At the PET-OMAD-S (machine-learned potential) level, AlIrY [P-62m] (remark: without LO-TO splitting) shows an ω_max(Γ) of 320 cm⁻¹.
At the GGA-PBEsol level, PbGeTe4 [I422] (biaxially strained by +1% in the (001) plane) shows an average DOS within approximately ±0.2 eV of the Fermi level of 0.209 states/eV per atom.
At the MACE-MPA-0 (machine-learned potential) level, Na2K3RbAs2 [P3m1] shows a volume per atom of 34.1 Å³ per atom.
At the GGA-PBEsol level, ZrRuZn2 [P4/mmm] (on the lattice of ZrRuAu2) (remark: doubtful) shows an average vF of 4.245 10⁵ m/s.
According to PET-MAD-S 1.6 (machine-learned potential), RbCsGe2F6 [Pm] has an enthalpy of formation of -2.66 eV atom⁻¹.
At the GGA-PBEsol level, ZnMg3O4 [P3m1] (uniaxial [0001] strain of +1%) shows an elastic strain energy of 0.495 meV/atom and a σ (uniaxial, tension positive) of 1.598 GPa.
At the LDA level, Ti2InB6 [R-3m] (remark: doubtful: it includes the strain energy of another functional's geometry) shows an enthalpy of formation of -0.41 eV atom⁻¹.
At the LDA level, Ga2Fe2Ge [P-3m1] (remark: not the ground state) shows a calculated bandgap energy of 0.00 eV.
According to HLE16, AgYSr2Te4 [P2/m] has an average high-frequency dielectric constant of 6.341 and a long-wavelength refractive index n∞ averaged over polarisation directions of 2.518.
At the LDA level, InZnLu2 [P4/mmm] shows an average DOS within approximately ±0.4 eV of the Fermi level of 0.636 states/eV per atom.
According to r²SCAN, Ti2CuGe [P4/mmm] (+1% biaxial strain in the (001) plane) has an average DOS within approximately ±0.2 eV of the Fermi level of 0.926 states/eV per atom, an average vF of 2.570 10⁵ m/s, an elastic strain energy of 1.213 meV/atom and an average in-plane stress (tensile positive) of 1.201 GPa.
At the Hartree-Fock level, GaZn2AgSe4 [I-42m] (uniaxial [110] strain of -1.2%) (remark: without LO-TO splitting) shows an ω_max(Γ) of 254 cm⁻¹.
At the r²SCAN level, Ge3P4 [P-43m] shows an enthalpy of formation of 0.02 eV atom⁻¹.
According to GGA-PBEsol, Ga2CuLa [R-3m] (remark: without LO-TO splitting) has an ω_max(Γ) of 212 cm⁻¹.
At the r²SCAN level, In3AuBa2 [Cm] (under 4 GPa pressure) shows an average DOS within approximately ±0.2 eV of the Fermi level of 0.695 states/eV per atom.
According to GGA-PBEsol, TiZr2HfO8 [P-42m] ((100) in-plane biaxial strain of +1%, no out-of-plane cell relaxation) (remark: without LO-TO splitting) has an ω_max(Γ) of 715 cm⁻¹.